Simulation summary

| crystal | theory | remark | reaction energy E_rxn, non-interacting separate adsorbates [eV] |
|---|---|---|---|
| the reaction cyclo[C(O)CCHCHCHCCHCH]* → CHCHCCHCHCHCCO* on Rh(100) | r2SCAN+rVV10//rev-vdW-DF2 | not checked against measurements | -1.22 |
| the reaction SiBr* + H* → HBr* + Si* on Si-terminated HfSi(210) (axes b < c < a) | optB88-vdW//rev-vdW-DF2 | not checked against measurements | 1.11 |